Calculated properties

Q: What does r2SCAN give for Ag3 Cu2 Sr1 (space group #191)?
A: The Cu–Ag nearest-neighbor distance is 2.66 Å and the Sr–Cu nearest-neighbor distance is 3.26 Å.

Task: estimate the r2SCAN+rVV10 result for K3 Li1 Te6 Zr2 (space group #12).
Answer: Zr–Te nearest-neighbor distance 2.92 Å, Li–Te nearest-neighbor distance 3.02 Å and K–Te nearest-neighbor distance 3.40 Å

Task: estimate the r2SCAN result for B1 Ru1 W1 (space group #12).
Answer: minimum B–B interatomic distance 1.79 Å, Ru–B nearest-neighbor distance 2.20 Å and W–B nearest-neighbor distance 2.28 Å

Q: What does r2SCAN give for Sr3Ir2In2 (space group Pbcm)?
A: The Ir–In nearest-neighbor distance is 2.70 Å, the Sr–Ir nearest-neighbor distance is 3.08 Å and the Sr–In nearest-neighbor distance is 3.19 Å.

Task: estimate the r2SCAN result for Co1 Fe2 Ni6 Y3 (space group #166).
Answer: Fe–Ni nearest-neighbor distance 2.41 Å, Co–Ni nearest-neighbor distance 2.53 Å, Y–Ni nearest-neighbor distance 2.88 Å and Y–Fe nearest-neighbor distance 2.89 Å

Q: What does r2SCAN give for CaBeTeO5 (space group C2/c)?
A: The Be–O nearest-neighbor distance is 1.66 Å, the Te–O nearest-neighbor distance is 1.91 Å and the Ca–O nearest-neighbor distance is 2.26 Å.

Q: What does r2SCAN+rVV10 give for Ca2PbSnTe4 (space group I4/mmm)?
A: The Sn–Te nearest-neighbor distance is 3.16 Å, the Ca–Te nearest-neighbor distance is 3.19 Å and the Pb–Te nearest-neighbor distance is 3.19 Å.

Task: estimate the r2SCAN+rVV10 result for Cs2CeUSe6 (space group Fm-3m).
Answer: U–Se nearest-neighbor distance 2.67 Å, Ce–Se nearest-neighbor distance 2.82 Å and Cs–Se nearest-neighbor distance 3.88 Å

Task: estimate the r2SCAN result for Al7 Ga1 La8 O24 (space group #221).
Answer: Al–O nearest-neighbor distance 1.86 Å, Ga–O nearest-neighbor distance 1.94 Å and La–O nearest-neighbor distance 2.68 Å

Task: estimate the r2SCAN result for TiAgZn4 (space group P4/mmm).
Answer: minimum Zn–Zn interatomic distance 2.63 Å, Ag–Zn nearest-neighbor distance 2.77 Å and Ti–Zn nearest-neighbor distance 2.77 Å

Task: estimate the r2SCAN+rVV10 result for Bi1 Na4 Te8 Y3 (space group #166).
Answer: Y–Te nearest-neighbor distance 3.09 Å, Bi–Te nearest-neighbor distance 3.12 Å and Na–Te nearest-neighbor distance 3.19 Å

Q: What does r2SCAN give for Y2AgZn4Ga3 (space group P-4m2)?
A: The Zn–Ga nearest-neighbor distance is 2.38 Å, the Ag–Zn nearest-neighbor distance is 2.55 Å and the Y–Ga nearest-neighbor distance is 3.15 Å.